r2SCAN meta-GGA predicts that Cl substituting for S (site 3 of 3) in Ba6PtS5 in C2/m (1 in 15) has a total spin moment per cell of 0.945 μB and a largest atomic spin magnetic moment of 0.021 μB.
r2SCAN meta-GGA gives HfTa2Zr3GaBi2 in Amm2 a ΔE_f of -0.3 eV/atom.
MS0 gives NdPdPb2 in Cmcm a density of states within about 0.4 eV of the Fermi energy of 0.765 states/eV per atom, a spin polarization near the Fermi level of 46.14 % and a largest atomic spin magnetic moment of 2.884 μB.
rVV10 gives neutral O at an interstitial site in ordered Hf0.75Ti0.25SSe in P-3m1 (36-atom cell) a density of states within about 0.4 eV of the Fermi energy of 0.208 states/eV per atom.
r²SCAN+D3(BJ) gives Sc3AsTe3 in P21/m a density of states within about 0.4 eV of the Fermi energy of 0.172 states/eV per atom.
r2SCAN meta-GGA gives RhCo3Ni2 in P3m1 a density of states within about 0.2 eV of the Fermi energy of 0.882 states/eV per atom, a spin polarization near the Fermi level of -65.48 %, a VRH shear modulus G of 96.97 GPa, a Young's modulus (Voigt–Reuss–Hill average) of 254.6 GPa, an elastic stiffness coefficient c11 of 376.5 GPa and an elastic stiffness coefficient c12 of 190.8 GPa.
GAM predicts that MoIr2 in Pnma (remark: doubtful: it includes the strain energy of another functional's geometry) has a ΔE_f of -0.3 eV/atom.
mTASK predicts that a sheet of Pt3SeS5 in Cm (2 layers) (remark: doubtful) has a VBM depth below vacuum of 5.5 eV.